When K3TlCl4 (Pm-3m) is calculated with SevenNet-l3i5 (machine-learned potential), the transverse speed of sound in a polycrystal is 1.725 km/s and the elastic Debye temperature is 177.6 K. When a sulfur-on-chlorine substitution in BaPCl (Cc) (-3% biaxial strain in the (001) plane (indexed on the ordered cell), 12.5% S doping) is calculated with PBEsol, the lattice constant a is 8.911 Å, the lattice constant b is 4.596 Å, the lattice constant c is 9.608 Å, the mean distance from the doped site to its nearest neighbour is 2.090 Å and the change in volume per atom is -0.095 %. When the (100) surface plane of SiGe (Pnma) (film thickness: 9.8 Å, termination: H) is calculated with PBE, the ionization potential is 4.45 eV. When InGa2AlAs4 (P-4m2) is calculated with HSEsol, the calculated widest gap near the Fermi level is 1.202 eV and the calculated gap between filled and empty levels is 1.202 eV. We ran optB88-vdW on a sheet of Hf2TiSe6 (C2/m) (layer number N = 1) and found that its electron affinity is 5.47 eV. When the (001) surface plane of NaCl-type TlI (10.7 Å thick) is calculated with HSE06, the electron affinity is 2.70 eV. Experimentally, TlI (Cmcm) has an electron affinity of 3 eV (p-type). We ran PET-MAD-S 1.6 (machine-learned potential) on a neutral silicon vacancy (site 1 of 7) in Si7C (C2/m) (Si-rich case, periodic cell with 32 atoms) and found that its formation energy is 2.09 eV. When HfZrTiN3 (P3m1) (at a (0001) biaxial strain of +1.5%) is calculated with PBEsol, the lattice constant a is 3.184 Å and the lattice constant c is 7.543 Å.